Calculated properties

crystal  space group  system  functional  remark  computed band gap at 12.5% tensile strain (highest occupied to lowest unoccupied level, zero if the solute adds carriers) [eV]  computed band gap at 13.8% tensile strain (highest occupied to lowest unoccupied level, zero if the solute adds carriers) [eV]  computed band gap at 14.4% tensile strain (highest occupied to lowest unoccupied level, zero if the solute adds carriers) [eV]  computed band gap at 14.7% tensile strain (highest occupied to lowest unoccupied level, zero if the solute adds carriers) [eV]
aluminum nitride  P63mc, #186  ordered alloy with germanium at a site fraction x = 1/8 on the aluminum sublattice, B4 parent lattice, cell formula Al7GeN8, cell symmetry P3m1, total charge 0, tensile axis [0001], uniaxial stress conditions  r2SCAN  run without spin, though a magnetic state lies lower at the highest stress; on a k-mesh that may miss the band edges  0.00  0.00  0.00  0.00